DFT results

Crystal	Space group	Case	Functional	Result
Cu3Au-type HfIr3	-	+2.4% biaxial strain in the (001) plane, other dimensions held	DFT (PBE)	density of states within about 0.2 eV of the Fermi energy 0.726 states/eV per atom; mean Fermi velocity ⟨vF⟩ 4.794 10⁵ m/s
CNNaO	#160	-	PBE0@PBE	theoretical Eg^dir 6.894 eV